Calculated properties

Formula, Symmetry, Functional, Minimum optical phonon frequency ω_min at the Γ point (imaginary modes negative) [1/cm]
Co₃SrBaO₅, Amm2, PBEsol, 59.14
ordered SnS₁.₇₅Se₀.₂₅, Cm, rVV10, 26.43